DFT results

r2SCAN+rVV10 on rev-vdW-DF2 geometries gives an ordered monolayer of the thiol C7H8S (R-SH → RS* + ½ H2, R = benzyl) on adsorbate-free Au(111) surface (remark: this kind of calculation missed its lab check; without the metal adatoms that real thiolates bind; without the herringbone reconstruction) a coverage Γ of lowest E per molecule (tested at 3.43, 3.92 and 4.58) of 4.58 molecules/nm².

PW6B95-D3(BJ)//ωB97X-D3(BJ) gives the pre-addition complex of MoO2I2 with CH3OH en route to Mo(OHCH2O)(OH)I2 in the gas phase (in the singlet electronic state) (remark: not checked against measurements) a H(298 K) − ΣH(free reactants, 298 K) of -29.6 kJ/mol.

HSE06 on r2SCAN geometries predicts that a Ga atom (neighbours O at 1.87, 1.90 and 1.92 Å; nearest metal Ga at 2.81 Å; 1.77 Å from the defect) with the most spin in its sphere at an O vacancy (charge +1; the missing O was bonded to 1 Ga and 2 Zn; nearest metals Ga at 1.8 Å, Zn at 2.6 Å, Zn at 2.8 Å, In at 3.0 Å and Ga at 3.7 Å) in amorphous InGaZnO4 of low density (4.75 g/cm³) (remark: a learned potential made the glass; this form is never the stable one in HSE06) has a local s spin magnetization inside the PAW sphere of 0.157 electrons, a p component of the local spin magnetization in the PAW sphere of 0.117 electrons and a d contribution to the atomic spin moment inside the PAW sphere of 0.008 electrons.

HSE06 on r2SCAN+rVV10 geometries gives polar orthorhombic (Pca21) HfO2 with Y on 12.5% of the cation sites and Nb on 12.5% of the cation sites (stress-free, one quasi-random Hf24Y4Nb4O64 cell, uniform polarization reversal through the tetragonal structure) a computed bandgap energy (at the transition state) of 4.7 eV.